DFT results

Formula & Symmetry & Method & Mean separation ⟨d⟩ between titanium and its 4 closest neighbors [angstrom] \\
\hline
TiGe₃N₄O₂ & P1 & r2SCAN meta-GGA & 1.879 \\